Compound, Case, Method, Remark, Thermochemical threshold energy at 0 K [eV]
the gas-phase dissociative ionization e⁻ + As(OH)2 → As(OH) + OH⁺ + 2 e⁻, -, PBE0-D3(BJ)//ωB97X-D3(BJ), not checked against measurements, 16.42
gas-phase electron-impact dissociative ionization WOF4(AsH3) + e⁻ → AsH3⁺ + WOF4 + 2e⁻, -, B2GP-PLYP-D3(BJ)//ωB97X-D3(BJ), not checked against measurements, 10.14
the gas-phase dissociative ionization e⁻ + Si(O)H2 → SiH2 + O⁺ + 2 e⁻, -, CCSD(T)//ωB97X-D3(BJ), not checked against measurements, 19.74
gas-phase dissociative electron attachment e⁻ + TiCpMe → TiCp⁻ + CH3, -, CCSD(T)//ωB97X-D3(BJ), not checked against measurements; a ground state's spin is unsure, 2.46
process HOBr(g) + e⁻ → OH(g) + Br⁺(g) + 2e⁻, -, PBE0-D3(BJ)//ωB97X-D3(BJ), not checked against measurements, 13.79
the gas-phase ion-pair formation e⁻ + ZnCl2(PH3) → ZnCl2⁻ + PH3⁺ + e⁻, -, B2GP-PLYP-D3(BJ)//ωB97X-D3(BJ), not checked against measurements, 9.05
the gas-phase dissociative electron attachment e⁻ + Lu(OH) → Lu + OH⁻, -, r2SCAN-D4//ωB97X-D3(BJ), not checked against measurements; an atom's spin-orbit lowering may be too small, 4.20
the gas-phase dissociative ionization e⁻ + BuPO3H2 → CH3CH2CH2CH2P(O)OH⁺ + OH + 2 e⁻, parent molecule: butylphosphonic acid, ωB97M-V//ωB97X-D3(BJ), not checked against measurements, 12.14
the gas-phase dissociative ionization e⁻ + LaBr2(NH2) → LaBr2⁺ + NH2 + 2 e⁻, -, r2SCAN-D4//ωB97X-D3(BJ), not checked against measurements, 9.99
gas-phase dissociative attachment (e + MoF2(NH2) → NH2 + MoF2⁻), -, r2SCAN-D4//ωB97X-D3(BJ), not checked against measurements; a ground state's spin is unsure, 2.32
the gas-phase dissociative ionization e⁻ + Fe(CO)(NO)2 → Fe(CO)(NO)⁺ + NO + 2 e⁻, -, PBE0-D3(BJ)//ωB97X-D3(BJ), not checked against measurements; a ground state's spin is unsure, 9.35
gas-phase ion-pair formation e⁻ + V(NEtMe)3 → V(NEtMe)2⁻ + NEtMe⁺ (rearranged) + e⁻, -, B2GP-PLYP-D3(BJ)//ωB97X-D3(BJ), not checked against measurements, 8.14
gas-phase electron-impact dissociative ionization e + Ni(CO)(N2) → Ni(CO)⁺ + N2 + 2e, -, CCSD(T)//ωB97X-D3(BJ), not checked against measurements; some of this molecule's thresholds have a large triples correction, 8.97
gas-phase dissociative electron attachment e⁻ + TeH(tBu) → TeH + tBu⁻, -, CCSD(T)//ωB97X-D3(BJ), not checked against measurements, 2.05
gas-phase dissociative electron attachment e⁻ + P(OEt)2 → P(OEt) + OEt⁻, -, r2SCAN-D4//ωB97X-D3(BJ), not checked against measurements, 1.86
gas-phase electron-impact dissociative ionization Ir(CO)(NO) + e⁻ → CO⁺ + Ir(NO) + 2e⁻, -, r2SCAN-D4//ωB97X-D3(BJ), not checked against measurements, 16.82
gas-phase dissociative electron attachment e⁻ + nHexNH2 → NH2CH2CH2CH2CH2⁻ + C2H5, parent molecule: hexylamine, CCSD(T)//ωB97X-D3(BJ), not checked against measurements, 3.49
gas-phase dissociative ionization e⁻ + BMe(NEtMe) → BMe + NEtMe⁺ (rearranged) + 2 e⁻, -, PBE0-D3(BJ)//ωB97X-D3(BJ), not checked against measurements, 9.58
the gas-phase ion-pair formation e⁻ + YOCl → YCl⁺ + O⁻ + e⁻, -, ωB97M-V//ωB97X-D3(BJ), not checked against measurements, 11.62
the gas-phase dissociative ionization e⁻ + MnO2F → MnOF⁺ + O + 2 e⁻, -, ωB97M-V//ωB97X-D3(BJ), "not checked against measurements; unsure, as CCSD(T) disagrees; a ground state's spin is unsure; spin-contaminated", 13.57
gas-phase dissociative electron attachment e⁻ + PhNHMe → C6H6N (SMILES [NH]c1ccccc1) + CH3⁻, parent molecule: N-methylaniline, PBE0-D3(BJ)//ωB97X-D3(BJ), not checked against measurements, 3.12
the gas-phase ion-pair formation e⁻ + Cu(acac)(PF3) → Cu(acac)⁺ + PF3⁻ + e⁻, acac: acetylacetonato, ωB97M-V//ωB97X-D3(BJ), not checked against measurements; the double hybrid and the other functionals disagree, 9.42
gas-phase negative ion formation via e⁻ + RuI3 → RuI2 + I⁻, -, PBE0-D3(BJ)//ωB97X-D3(BJ), not checked against measurements, -1.29
gas-phase electron-impact dissociative ionization SnCl(NH2) + e⁻ → NH2⁺ + SnCl + 2e⁻, -, ωB97M-V//ωB97X-D3(BJ), not checked against measurements, 14.35